Computed values

rev-vdW-DF2 run on reaction Ni(Me-amd)* → Ni* + Me-amd* on Al-terminated Ni2Al3(10-11), Me-amd: N,N'-dimethylacetamidinate finished: r(Ni···N) of the scissile bond in the transition structure = 2.96 angstrom, absolute value of the transition-state imaginary frequency, frozen slab = 40 cm-1, transition-state net Bader charge of the adsorbate = -2.75 e, ZPE correction to Ea,fwd = -0.01 eV